Calculated properties

DFT (PBEsol) gives SnAg2Mn in Fm-3m a lowest optical phonon at the zone centre (negative if imaginary) of 103.4 cm⁻¹. DFT (PBEsol) predicts that SrTaSe2 in P-6m2 has a lowest optical phonon at the zone centre (negative if imaginary) of -46.33 cm⁻¹. DFT (r2SCAN) gives Y3InN4 in I4/mmm a lowest optical phonon at the zone centre (negative if imaginary) of 116.4 cm⁻¹. DFT (PBEsol) predicts that PtIrW2 in Pmm2 has a lowest optical phonon at the zone centre (negative if imaginary) of 105.2 cm⁻¹. DFT (PBE) predicts that SnTiCa2O6 in Pmm2 has a lowest optical phonon at the zone centre (negative if imaginary) of 53.55 cm⁻¹, a mean electronic relative permittivity of 4.557 and a long-wavelength refractive index (mean over directions) of 2.135. MACE-MPA-0 (machine-learned potential) predicts that CdHg2AgY4 in R-3m has a lowest optical phonon at the zone centre (negative if imaginary) of 47.42 cm⁻¹. rSCAN predicts that zinc-blende InP (ε_[001] = +2.4%, uniaxial) has a lowest optical phonon at the zone centre (negative if imaginary) of 292.7 cm⁻¹. PET-OMat-S (machine-learned potential) gives YGa3 in Pm-3m a lowest optical phonon at the zone centre (negative if imaginary) of 77.73 cm⁻¹. SevenNet-0 (machine-learned potential) predicts that hexagonal diamond Si (biaxially strained by +3.6% in the (0001) plane) has a lowest optical phonon at the zone centre (negative if imaginary) of 134.2 cm⁻¹. vdW-DF2 gives beta-Li3N in P63/mmc a lowest optical phonon at the zone centre (negative if imaginary) of 230.0 cm⁻¹. DFT (PBEsol) predicts that AlInSb2 in P-4m2 (biaxially strained by -2.25% in the (001) plane) has a lowest optical phonon at the zone centre (negative if imaginary) of 43.79 cm⁻¹. DFT (PBEsol) gives ZrHf in P-6m2 ((0001) in-plane biaxial strain of +3%, no out-of-plane cell relaxation) a lowest optical phonon at the zone centre (negative if imaginary) of 85.00 cm⁻¹. SevenNet-l3i5 (machine-learned potential) predicts that TlTh2 in I4/mcm has a lowest optical phonon at the zone centre (negative if imaginary) of 29.21 cm⁻¹. DFT (LDA) predicts that InAg in C2/m (biaxially strained by +1.5% in the (001) plane) has a lowest optical phonon at the zone centre (negative if imaginary) of 72.34 cm⁻¹. WC gives LiPtAl2 in Fm-3m a lowest optical phonon at the zone centre (negative if imaginary) of 192.1 cm⁻¹. DFT (PBEsol) gives In5PAs4 in I-4 (biaxially strained by +2% in the (001) plane) a lowest optical phonon at the zone centre (negative if imaginary) of 58.98 cm⁻¹. DFT (r2SCAN) predicts that Hg2SeTe in R3m has a lowest optical phonon at the zone centre (negative if imaginary) of 18.26 cm⁻¹. PET-MAD-S 1.6 (machine-learned potential) predicts that ZrPbO3 in P4mm (biaxially strained by -0.75% in the (001) plane) has a lowest optical phonon at the zone centre (negative if imaginary) of -55.00 cm⁻¹. EAM (force field) predicts that TiWAl6 in P4/mmm (-0.8% biaxial strain in the (001) plane) (remark: doubtful: it relaxed to a cell whose proportions differ from the given one's by over 8%) has a lowest optical phonon at the zone centre (negative if imaginary) of 86.75 cm⁻¹. PET-OMat-S (machine-learned potential) gives GaB2AsSb2 in Imm2 a lowest optical phonon at the zone centre (negative if imaginary) of 88.92 cm⁻¹. GFN1-xTB (tight binding) predicts that Ga4P2AsSb in I-4 has a lowest optical phonon at the zone centre (negative if imaginary) of 60.15 cm⁻¹. PET-OMat-S (machine-learned potential) gives GeScInSe4 in I-4m2 a lowest optical phonon at the zone centre (negative if imaginary) of -67.44 cm⁻¹. MACE-MPA-0 (machine-learned potential) gives Al4B4Sb5As3 in P3m1 a lowest optical phonon at the zone centre (negative if imaginary) of 29.15 cm⁻¹. PET-OMAD-S (machine-learned potential) gives NbTi2CN2 in P3m1 a lowest optical phonon at the zone centre (negative if imaginary) of 154.2 cm⁻¹.